Simulation summary

Compound	Space group	System	Theory	Remark	Result
NaTl	Cmcm, orthorhombic	r2SCAN structure, axes c < b < a	HSE06 + Boltzmann transport with a constant mean free path	the same calculation in r2SCAN missed its lab check; a component's sign depends on the scattering that is assumed; so anisotropic that a polycrystal's value can lie far from the mean	low-field ordinary Hall constant at 295 K for a field applied along the a direction (positive if hole-like) 1.11 ×10⁻¹⁰ m³/C; low-field Hall coefficient R_0 for H ∥ b at T = 295 K -5.73 ×10⁻¹⁰ m³/C; low-field ordinary R_H (295 K, H ∥ c) 1.06 ×10⁻¹⁰ m³/C; low-field ordinary Hall constant at 295 K, averaged over field directions (positive if hole-like) -1.18 ×10⁻¹⁰ m³/C
beta-Si3N4	P63/m, hexagonal	Au interstitial defect (Au_i)	r2SCAN with HSE06 band edges	a lower state may be missing	maximum stable charge state 1 e; lowest stable defect charge state -1 e